Compound  Space group  System  Method  Result
C3MoW2  P-6m2  neutral Vac_{C} (next to 3 Mo and 3 W), supercell size: 24 atoms  LAK  density of states within about 0.4 eV of the Fermi level 0.256 states/eV per atom
MgTe  -  (10-10)-oriented film, approx. thickness 12 Å, Se instead of the outermost Te  HSE06@PBE  ionization energy 6.32 eV
C3Ta2Ti  Immm  -  DFT-r2SCAN  volume 10.8 Å³/atom
Al3BN4  Cmc2_1  Si_{B}, 1 in every 8 substituted  MACE-MPA-0 (machine-learned potential)  substitution energy -0.99 eV
Bi4P4TeS5  P2/m  -  AM05  volume 24.8 Å³/atom
InGa3Al2N6  Cm  neutral N vacancy (next to 1 Al, 1 Ga and 2 In), 36-atom cell, from the pure elements  PET-OMat-S+D3(BJ) (machine-learned potential)  formation energy 1.79 eV
ordered In0.2Ga0.4Al0.4Sb  R3m  -  MACE-MPA-0+D3(BJ) (machine-learned potential)  bulk modulus 53 GPa
CGeSi2  R3m  (11-20) surface, t_film = 5.0 Å  DFT-PBEsol  mean distance to the nearest neighbour 1.999 Å; distance between the film's outermost nuclei 4.681 Å; shortest distance between two atoms 1.807 Å